Simulation summary

HSE06 gives Si on C's site next to Si on C's site in 4H-SiC (P63mc) (4H polytype, charge +1, spin 1/2, on the hexagonal site of C and the hexagonal site of C, about Cs symmetry, nucleus: C with 4 Si at 1.81 to 1.91 Å, 3.23 Å from the atom with the most spin) an isotropic ¹³C hyperfine coupling constant of 0.60 MHz, a ¹³C anisotropic hyperfine parameter b (A∥ = a + 2b) of 2.35 MHz, an atomic spin population (Voronoi partitioning) of 0.019 electrons and a p-orbital spin population in the atom's PAW sphere of 0.010 electrons.
DD-PBE0 on HSE06 geometries predicts that C on O's site next to F on O's site in HfO2 (Pca21) (charge 0, spin 1/2, on the O site with 3 Hf at a mean 2.10 Å and the O site with 4 Hf at a mean 2.18 Å, about C1 symmetry, nucleus: O with 4 Hf at 2.12 to 2.25 Å, 2.56 Å from the atom with the most spin) (remark: this charge is never the stable one; the electron may be partly the host's own) has an isotropic hyperfine parameter a for ¹⁷O of -28.7 MHz, an anisotropic ¹⁷O hyperfine coupling constant b (A∥ = a + 2b) of -9.24 MHz, a quadrupolar coupling constant χ of oxygen-17 of -1.12 MHz and an atomic spin population (Voronoi partitioning) of 0.059 electrons.
RPBE predicts that a single Ag atom adsorbed at the B step edge (triangular microfacet) of Au(111) (remark: the same calculation in r2SCAN+rVV10 missed its lab check on barriers) has an upper-terrace surface diffusion activation energy, hop mechanism of 0.067 eV, a diffusion barrier for hopping along the lower step edge of 0.184 eV, a downhill hopping barrier across the step, from the upper edge of 0.228 eV, a ΔE_ES for the hopping mechanism, E_TS(descent) − E_TS(terrace) of 0.078 eV, an interlayer diffusion barrier by the exchange (push-out) mechanism, from the upper step edge of 0.344 eV and a Schwoebel barrier for exchange at the step edge (descent saddle less terrace saddle) of 0.194 eV.
PBE0-D3(BJ)/SMD//B3LYP-D4 with no outer waters predicts that the aqueous equilibrium [Ba(H2O)9]²⁺ + C4H4O6²⁻ ⇌ [Ba(C4H4O6)(H2O)6] + 3 H2O (ligand, in any protonation state: L-tartrate) (remark: the same calculation in ωB97M-V/SMD missed its lab check; the method's mean absolute error on like measurements is 10.0 log units) has a log K for binding at 25 °C of 4.9.
r2SCAN ΔSCF gives a vanadium-on-Ti substitution in rutile titanium dioxide (charge +1, atom: Ti with 6 O at 1.88 to 2.13 Å, 3.5 Å from the defect) (remark: such values missed their lab check, which had only other elements) a Ti 2p core-electron binding energy shift (ΔCEBE) relative to the pristine lattice of -0.07 eV, a Ti 2p initial-state CLS vs. defect-free bulk of -0.10 eV and a final-state term of the Ti 2p CLS (referenced to the defect-free bulk) of 0.03 eV.
r2SCAN+rVV10 gives the etch step H(g) → H (on the site's own Ge), with the surface's Ge-Ge parted (the first reaction of H• near the Ge-Ge chain bond of (*Ge)(*GeH)2GeH) on Ge(110) with a single hydrogen atom chemisorbed on each first-layer germanium atom (1.36 nm² supercell) a μ_⊥(products adsorbed) − μ_⊥(initial surface) per cell, positive toward the vacuum of -0.05 e Å.
ωB97X-D3(BJ) gives the entrance-channel complex of the gas-phase Ta(CH3)3Cl2 + N2H4 → Ta(NH2NH)(CH3)3Cl + HCl protolysis (calculated as a singlet) a Ta–Cl distance (bond broken in the reaction) of 2.47 Å, a Mayer bond order for the tantalum–chlorine bond that undergoes cleavage in the reaction of 0.78, a H–N distance (bond broken in the reaction) of 1.01 Å, a Mayer bond order for the hydrogen–nitrogen bond that undergoes cleavage in the reaction of 0.94, a Ta–N separation for the bond created by the reaction of 2.32 Å and a bond order (Mayer) of the Ta–N bond formed on going from reactants to products of 0.75.
optB86b-vdW gives a CdI2-structured CaCl2 homobilayer in antiparallel AbC AcB stacking (stacking written from the bottom layer up, anion sites capitalized) (remark: not checked against measurements) a valence band edge referenced to the upper vacuum level of -8.177 eV and a CBM vs. vacuum (top surface) of -2.688 eV.
r2SCAN on HSE06 geometries predicts that a Cl-on-O substitution neighboring a F-on-O substitution (Cl_{O}–F_{O}) in alpha-aluminum oxide (R-3c) (charge -1, spin 1/2, about C1 symmetry, nucleus: O with 3 Al at 1.76 to 1.85 Å, 2.6 Å from the atom with the most spin) (remark: this charge is never the stable one) has a quadrupolar coupling constant χ of oxygen-17 of 3.33 MHz and an atomic spin population (Voronoi partitioning) of 0.049 electrons.
harmonic transition-state theory on RPBE//rev-vdW-DF2 gives the reaction CH3OH* → CH2OH* + H* on Ir(111) precovered with 7.8 Cl per nm² (1.03 nm² cell) (remark: the layer rearranges into a higher form than its reference, and a lower one may exist; the barrier may be too high, as the path starts above the reactants' lowest state; the search may have missed a lower arrangement of the layer) a log₁₀(k_−1/s⁻¹), reverse step, per site with θ = 1 for each reacting adsorbate, T = 300 °C of 11.3.
HSE06 predicts that a B-on-Mg substitution neighboring a Li-on-Mg substitution (B_{Mg}–Li_{Mg}) in periclase (magnesium oxide) (charge -1, spin 1/2, about Cs symmetry, nucleus: O with 6 Mg at 2.04 to 2.12 Å, 4.16 Å from the atom with the most spin, mean of 2 alike) has a p-orbital spin population in the atom's PAW sphere of 0.001 electrons.
HISS gives interstitial hydrogen close to the interface of a-HfO2 on 1L WS2 (0.4 Å from interface 2 on the monolayer WS2 side, q = +1: bonded to 1 O, q = -1: bonded to 1 Hf) (remark: one site in one model; one charge is only metastable; the same calculation in HSE06 missed its lab check) a defect level (+1/0) above the valence band edge of monolayer WS2 of 4.48 eV and a defect level (+1/-1) above the valence band edge of monolayer WS2 of 2.90 eV.
r2SCAN+rVV10 predicts that single Re atom on freestanding monolayer 1H-WS2 with one W and its six coordinating S atoms removed (where the atom settles on the sheet) (remark: this method missed its lab check) has an absolute out-of-plane displacement from the sheet mid-plane of 0.00 Å.
G0W0@ωB97X-D3(BJ)//ωB97X-D3(BJ) gives gaseous RuFCl2 (name: dichlorofluororuthenium) (remark: not checked against measurements) an ionization energy of occupied level 1, counted from the highest, degenerate levels grouped of 10.0 eV, an ionization energy of occupied level 2, counted from the highest, degenerate levels grouped of 10.6 eV, an ionization energy of occupied level 3, counted from the highest, degenerate levels grouped of 10.9 eV, an ionization energy of occupied level 4, counted from the highest, degenerate levels grouped of 11.4 eV, an ionization energy of occupied level 5, counted from the highest, degenerate levels grouped of 11.6 eV and an ionization energy of occupied level 6, counted from the highest, degenerate levels grouped of 11.8 eV.
PBEsol on rescaled r2SCAN geometries predicts that a freestanding 1.67 nm thick membrane with (100) surface orientation, made of platinum dialuminide (PtAl2) (Fm-3m) (11 atomic layers, Al-terminated on both sides, T = 300 K, transport along [011]) (remark: not checked against measurements) has a ballistic-limit G/W of 16.3 G₀/nm, a ballistic conductance per unit cross-sectional area of 0.755 ×10¹⁵ S/m², a (G_bal/A)/(G_bal/A)_bulk of 0.848 and a σ/σ_bulk (same constant τ) of 0.780.
binary-encounter-Bethe (BEB) theory on G0W0 levels//ωB97X-D3(BJ) predicts that gaseous Mo(C4H6)(CO)4 (name: (butadiene)tetracarbonylmolybdenum) (remark: not checked against measurements) has a total electron ionization cross section at 8 eV of 0.103 Å², a total electron ionization cross section at 10 eV of 1.18 Å², a total electron ionization cross section at 12 eV of 2.50 Å², a total electron ionization cross section at 15 eV of 4.74 Å², a total electron ionization cross section at 20 eV of 10.4 Å² and a total electron ionization cross section at 30 eV of 19.1 Å².
RPBE//rev-vdW-DF2 predicts that the reaction Ru(cod)(CO)3* → Ru(cod)(CO)2* + CO* on Ru(0001) precovered with 10.1 H per nm² (1.59 nm² cell, cod: 1,5-cyclooctadiene) (remark: a bond is so stretched that an adsorbate may be little more than its pieces; a ligand is bound by another atom than usual; the search may have missed a lower arrangement of the layer; the top lies below the separated reactants or products) has an activation energy from the adsorbed reactant of -0.01 eV.
rev-vdW-DF2 gives the band of the bend of OH bonded to two Zr (the 2nd highest in wavenumber of 4 such; 4 modes per cell) on hydroxylated m-ZrO2(001) surface at a bridging OH coverage of 7.5 nm⁻² (1.1 nm² supercell) (remark: such values missed their lab check in r2SCAN+rVV10) an intensity-weighted centroid of the harmonic frequencies of 672 cm⁻¹.
BEEF-vdW on rev-vdW-DF2 geometries predicts that an ordered monolayer of the phosphonic acid C8H19O3P (R-PO(OH)2 → RPO3H* + ½ H2, R = octyl) on adsorbate-free Nb(110) surface (remark: not checked against measurements; a small difference, which magnifies errors) has a reaction energy ΔE_r per molecule inserted into the monolayer (from 3.72 to 4.34 molecules/nm², negative if downhill) of -2.8 eV and a reaction energy ΔE_r per molecule inserted into the monolayer (from 4.34 to 5.21 molecules/nm², negative if downhill) of -1.6 eV.
PBEsol on r2SCAN+rVV10 geometries gives a shorted capacitor of tetragonal (P4mm) PbZr0.5Ti0.5O3 (001) between Ni-ended NiAl(001) electrodes (16 cation planes thick, ending in (Zr,Ti)O2 below and PbO above, ordered alloy, CsCl-type NiAl strained to fit the film, abrupt single-domain model, at the top electrode) (remark: the same calculation in r2SCAN+rVV10 missed its lab check; carriers spilled into the film in r2SCAN+rVV10, so barriers and fields reflect a pinned band edge, not the interface; includes any change in the interface's bonding) a change in electron Schottky barrier height on polarization reversal (P away from minus toward the electrode) of 0.86 eV.
LAK with a full core hole on r2SCAN geometries predicts that an O atom (neighbours Ga at 1.95 Å (which has 4 O), In at 2.16 Å (5 O), In at 2.25 Å (5 O), In at 2.34 Å (6 O)) in amorphous InGaZnO4 (cooled at 3 K/ps) (defect-free, quenched sample 7, 1 eV broadening, energy scale calibrated to ZnO's measured peak) (remark: such values missed their lab check; a learned potential made the glass) has a photon energy at which the O K-edge absorption cross section first reaches 0.25 Mb of 532.21 eV, a centroid energy of the O K-edge absorption spectrum between 528 and 548 eV of 537.96 eV, a location of the 1st of 2 maxima in the O K-edge absorption cross-section of 533.7 eV and an O K-edge photoabsorption peak location (no. 2 of 2) of 539.3 eV.
r2SCAN+rVV10 predicts that the reaction Si-O + H2S → Si-SH + H-O of one molecule with one Si-O bond in fluorinated silicate glass (SiOF) containing 7 at.% F (Si36F8O68 cell) (attack at the Si of one SiO4 unit, 1.62 Å bond taken as typical, leaving O shared by 2 Si with a bridging angle of 142°) (remark: this method missed its lab check on reaction energies; the glass is a bond-switching model) has an energy of the product minus that of the free molecule plus the empty glass of 1.38 eV.
harmonic transition-state theory on r2SCAN+rVV10//rev-vdW-DF2 predicts that the reaction Ru(chd)(CO)3* → Ru(CO)3* + chd* on Al/Ru-terminated RuAl(110) (chd: 1,3-cyclohexadiene) (remark: the same calculation in rev-vdW-DF2 missed its lab check on barriers; a lower path, on which other bonds change too, may exist; the barrier may be far too high, as the path may not begin at the reactant's lowest pose; DFT didn't follow the whole path; the slab's lower magnetic state isn't used) has a log₁₀ of the forward rate constant k_f (s⁻¹) at 200 °C of -6.3, a log₁₀ of the forward rate constant k_f (s⁻¹) at 300 °C of -2.9, a log₁₀ of the forward rate constant k_f (s⁻¹) at 400 °C of -0.6, a log₁₀(k_−1/s⁻¹), reverse step, per site with θ = 1 for each reacting adsorbate, T = 300 °C of -8.5 and a log10 of the reactive sticking probability at 300 °C of 0.0.
r²SCAN predicts that an O atom (bonded to 3 In and 1 Ga; 3.21 Å from the defect) at an O vacancy (charge +2; the missing O was bonded to 2 In and 1 Ga; nearest metals Ga at 2.1 Å, In at 2.4 Å, In at 2.4 Å, Zn at 2.9 Å and In at 3.5 Å) in amorphous In-Ga-Zn oxide (In:Ga:Zn = 10:1:1) (remark: not checked against measurements; a learned potential made the glass; without the cell's charged background, about 0.2 eV higher per unit of positive charge; with the core hole its sign may differ) has an initial-state O 1s binding energy relative to the average for oxygen in the defect-free film of 0.30 eV and an O 1s binding energy shift in the initial-state approximation, relative to the same atom without the defect of 0.12 eV.